Simulation summary

When Cl on O's site in amorphous In-Ga-Zn oxide (In:Ga:Zn = 1:3:2) (at an O site originally bonded to Ga at 1.85 Å, In at 2.06 Å, In at 2.12 Å, Zn at 2.47 Å) is calculated with DD-PBE0 (remark: a learned potential made the glass; not checked against measurements; one site in one model), the Fermi level, counted upwards from the conduction band minimum, at which the ion takes two electrons and parts into a neutral O vacancy and a distant ion (charge +1) is -0.79 eV.
When indium-site osmium (OsIn) in cubic In₂O₃ (charge +3, spin 1, on the In site with 6 O at a mean 2.19 Å, about C2 symmetry, nucleus: O with 1 Os at 1.85 Å and 3 In at 2.38 to 2.44 Å, 1.85 Å from the atom with the most spin, mean of 2 alike) is calculated with HSE, the smallest-magnitude principal value of the ¹⁷O hyperfine tensor is -0.08 MHz, the ¹⁷O A-tensor eigenvalue of intermediate magnitude is 8.28 MHz, the principal component of A(¹⁷O) with the largest absolute value is -23.1 MHz and the core spin-polarisation contribution to A_iso(¹⁷O) is 6.70 MHz.
When B on Si's site next to La on Hf's site in HfSiO4 [I41/amd] (charge 0, Cs symmetry, local vibrational mode: the highest of 3) is calculated with r²SCAN (remark: its lab check passed, but had no case like this), the wave number within the harmonic approximation is 1232 1/cm and the harmonic LVM frequency for ¹⁰B instead of ¹¹B at the defect B site is 1271 1/cm.
When Σ3 (111)[1-10] symmetric tilt grain-boundary diffusion of the substitutional Ru–vacancy pair, vacancy on Al sites, in CsCl-type RhAl is calculated with r²SCAN (remark: not checked against measurements; the defect's lowest form includes an antisite, and might come apart; a path might leave an antisite behind; not relaxed in its magnetic state; a lower path may exist), the ΔE_m ([1-10]) is 1.82 eV, the ΔE_m ([11-2]) is 1.82 eV, the minimum migration barrier over directions, relative to the bulk value is -1.31 eV and the migration barrier in the easiest direction minus the bulk's, plus the segregation energy is -2.58 eV.
When a shorted capacitor of polar (Pca21) Hf0.5Zr0.5O2 (001) between O-ended IrO2(100) electrodes (8 cation planes thick, ordered alloy, rutile IrO2 strained to fit the film, abrupt single-domain model, polarization counted from cubic fluorite, with 1/2 O added for each outermost cation at its top interface, polarized toward the top interface, reached by spontaneous reversal from the opposite polarity) is calculated with PBEsol on r²SCAN+rVV10 geometries (remark: not checked against measurements; the reference film became distorted at an interface), the shift of the top interface's electron barrier from the stoichiometric interface's (with the stoichiometric capacitor polarized the opposite way) is -0.83 eV.
When the reaction B(C2H5)3(g) → B(C2H5)2* + C2H5* (dissociative adsorption; B(C2H5)2 goes to the Ga adatom and C2H5 to the Ga rest atom) at an adatom and the nearest rest atom (bare Ga and bare Ga) on clean GaN(0001)-2×2 with Ga adatoms (1.05 nm² cell) is calculated with RPBE//r²SCAN+rVV10 (remark: r2SCAN+rVV10 missed its lab check on barriers), the activation energy from the adsorbed state is 0.80 eV, the apparent barrier referenced to separated reactants is 1.62 eV, the reverse activation barrier E_a(rev) is 0.47 eV and the ΔE‡_overall, largest rise from any state to a subsequent one is 1.62 eV.
When the band of the O-H stretch of weakly hydrogen-bonded OH bonded to two Zn (the lower in wavenumber of 2 such; one mode per cell) at the reacting site before the step O-MoO2Cl* + H2O → O-MoO2(OH)* + HCl (earlier: MoO2Cl2 binds at O-H and loses Cl as HCl) on a-InGaZnO₄ surface at a coverage of 6.9 OH/nm² (cell area 1.2 nm²) is calculated with rev-vdW-DF2 (remark: one small patch, and a learned potential made the glass), the average interatomic distance in the bonds that stretch is 0.993 Å.
We ran rev-vdW-DF2 on Si in place of one Ti atom 3.1 Å below the Si/Ti-terminated TiSi(210) surface (axes b < c < a, Si relaxes off the site) (remark: a host atom moved far off its site) and found that its Δz of Si from the topmost clean-surface atoms (positive outward) is -1.67 Å, its off-centre displacement of the silicon atom is 1.72 Å, its nearest Si–Si distance for the Si atom is 2.34 Å, its minimum Si–Ti interatomic distance is 2.51 Å, its atoms-in-molecules (AIM) charge of silicon is -0.63 e and its largest atomic displacement in the host lattice is 1.38 Å.
When 2-atom Re nanocluster on adsorbate-free beta-Mo₂N(001) (most favorable lying-down configuration) is calculated with GGA-PBEsol, the shortest Re-Re bond length in the cluster is 2.43 Å, the distance to the nearest surface N atom is 1.94 Å, the Σq_Bader over the cluster atoms is -0.33 e, the net spin magnetization of the cluster by Hirshfeld partitioning is 0.7 μB and the energy to detach the cluster from the support with its shape held frozen (positive if bound) is 9.50 eV.
When sodium at an interstitial site (Naᵢ) in RhSi [Pnma, #62] is calculated with PBEsol on r²SCAN geometries (remark: not checked against measurements; it pushes an atom of Si off its site), the E_sol(Na) vs. bulk Na is 4.66 eV.
We ran harmonic transition-state theory on r²SCAN+rVV10//rev-vdW-DF2 on the reaction CH2CHCHC* → CHCHCHC* + H* on Si-terminated HfSi(210) (axes b < c < a) (remark: the same calculation in rev-vdW-DF2 missed its lab check on barriers) and found that its log10 k_f(200 °C) in s⁻¹ is 3.6, its log10 k_f(300 °C) in s⁻¹ is 5.2, its log10 k_f(400 °C) in s⁻¹ is 6.4 and its log10 of the reverse rate constant in s⁻¹ at 300 °C, per site at unit coverages is 3.8.
When a surface Ga atom (bonded to 4 O, and to F of the adsorbate; 1.8 Å below the adsorbate-free surface's top heavy atom) beside intact adsorbed MoF6 on hydroxylated β-Ga2O3(010), with 5.8 terminal OH and 5.8 bridging OH per nm² (coverage 0.73 per nm²) is calculated with HSE06 ΔSCF on r²SCAN+rVV10 geometries (remark: its lab check passed, but had no case like this; its calibration, in a metal, may not carry over; at best metastable, as a reacted form is lower; a bond of the surface opens), the Ga 2p3/2 binding energy (referenced to the vacuum level of the adsorbate-free surface, calibrated to one measured line) is 1123.16 eV.